Calculated properties

1T-HfS2 (P-3m1), interstitial Ru by r2SCAN+rVV10 → Bader charge of the Ru atom (defect charge +2) 0.70 e, Bader charge of the Ru atom (defect charge +1) 0.62 e, Bader charge of the Ru atom (defect charge 0) 0.33 e, Bader charge of the Ru atom (defect charge -1) 0.18 e, Bader charge of the Ru atom (defect charge -2) 0.06 e